Computed values

r²SCAN predicts that a (211) slab of In2OSr6 (Fm-3m, no. 225) has an E_vac − E_F of 2.58 eV.